First-principles data

Calculations on Co₄Pt₂Cu(112̄0) surface (#166) (film thickness 5.2 Å) with DFT-r2SCAN (remark: doubtful: it includes the strain energy of another functional's geometry) yield a surface energy of 2.0 J/m2.
With DFT-r2SCAN, we obtain for WNiAl(010) surface (#65) (film thickness 14.7 Å) a work function of 4.4 eV.
Calculations on IrPtNi₂Si₄ (#6) with DFT-PBEsol yield a formation energy of -0.7 eV/atom.
With DFT-r2SCAN, we obtain for TiMoAl₂(100) surface (#44) (film thickness 12.2 Å) a work function of 4.0 eV.